The (11-20) surface of NiAs-type CrSe [P63/mmc] was studied in r2SCAN+rVV10, where its E_vac − EF equals 4.42 eV.
La2Pu3 [I4/mmm, tetragonal] was studied in r2SCAN+rVV10, where its crystallographic density Dx equals 12.13 g/cm^3, its signed distance to the hull of all other phases (positive above) equals 22 meV atom⁻¹, its crystal binding energy relative to isolated atoms equals 3.89 eV per atom and its electronic density of states at the Fermi level N(EF) equals 1.64 per eV per atom.